DFT results

[DFT-PBEsol] α-cristobalite SiO2(101) with 4.9 single silanols per nm², band of the Si-O stretch of OH bonded to Si (the higher in wavenumber of 2 such; one mode per cell) at the reacting site after the step Zn-O-H* + Hf(NMe2)4 → Zn-O-Hf(NMe2)3* + HNMe2 (earlier: ZnMe2 binds at O-H and loses Me as CH4, then H2O replaces the grafted group's Me with OH, releasing CH4), 1.6 nm² cell (remark: not checked against measurements; the product may have lower forms): infrared intensity (per cell, field normal to the surface) = 15 km/mol